Calculated properties

DFT-r2SCAN predicts that rhombohedral Au4 Ca2 Mg1 Sr1 [R3̄m] has a spectral position of the reflectivity minimum of 480 nm and a reflectance at the dip minimum of 53 %.